DFT results

monoclinic NaV2O4 [C2/c] by LAK -> compressional wave velocity vp 6.39 km/s, transverse acoustic velocity 3.69 km/s, Debye temperature θD 490 K